Computed values

unsupported (100) nanosheet comprising 6 cationic layers of antipolar Pbca-HfO<sub>2</sub>, top and bottom surfaces each with 2 O swapped for as many NH per 26 Å², Miller indices of the 10.0 × 5.2 × 5.0 Å cell | r2SCAN+rVV10 (remark: not checked against measurements) | surface stress along the cell's 5.04 Å edge (positive if tensile) -6.12 N/m | surface stress perpendicular to the cell's 5.04 Å edge (positive if tensile) -1.23 N/m | magnitude of the shear surface stress along the cell's 5.04 Å edge 0.00 N/m